{"formula": "CuAuAgZn₄", "sg": "No. 10", "xc": "r2SCAN", "mean Au–neighbor distance (11 nearest neighbors) [Å]": 2.766, "mean Cu–neighbor distance (11 nearest neighbors) [Å]": 2.665}